First-principles data

hexagonal BN
functional: LDA
m$_e$*: 0.51 m₀

NbO$_6$Pb$_2$Sc (Pmm2)
functional: mBJ
remark: doubtful
m$_e$*: 1.20 m₀

Ga$_4$In$_2$S$_3$Se$_3$, 2D sheet, uniaxial strain of +1.5% parallel to the shortest primitive vector
functional: PBE
m$_e$*: 0.21 m₀

Ba$_2$N$_2$O$_{12}$Si$_6$Sr (P3), at 3 GPa
functional: r2SCAN
m$_e$*: 0.53 m₀

S$_2$W (P6$_3$/mmc), uniaxial strain ε = +0.75% along [1$\bar{1}$00]
functional: PBE+D3(BJ)
remark: doubtful
m$_e$*: 0.52 m₀

KNaNb2O6 (R3m), +2.4% shear strain between [0001] and [1-100]
functional: r2SCAN
m$_e$*: 0.70 m₀

InN$_4$ScY$_2$ (R3m)
functional: PBEsol
m$_e$*: 0.37 m₀

InN$_6$Sc$_2$Y$_3$ (Cm)
functional: PBEsol
m$_e$*: 0.31 m₀

B$_7$InN$_8$ (Imm2)
functional: vdW-DF
remark: doubtful
m$_e$*: 1.31 m₀

zircon-type LuO$_4$V (I4$_1$/amd), uniaxial strain ε = +3% along [001]
functional: PBE
m$_e$*: 1.18 m₀

Cd$_3$MgS$_4$ (R3m), uniaxial strain ε = +0.8% along [0001]
functional: PBE
remark: doubtful: the differences between the cells may be largely numerical noise or rounding
m$_e$*: 0.17 m₀

Ga$_2$InN$_3$ (R3), (0001)-plane biaxial strain: -1.2%
functional: PBE
m$_e$*: 0.09 m₀

Hf3ZrO8 (P1), -1.5% biaxial strain in the (001) plane
functional: PBE
remark: doubtful
m$_e$*: 1.65 m₀

Al$_2$N$_5$Sc$_3$ (C2/m)
functional: PBEsol
m$_e$*: 0.30 m₀

ilmenite CdSnO3 (R-3), -0.5% biaxial strain in the (0001) plane
functional: PBEsol+D3
m$_e$*: 0.15 m₀

AsCs$_2$SeY (P$\bar{6}$m2)
functional: r2SCAN
m$_e$*: 0.26 m₀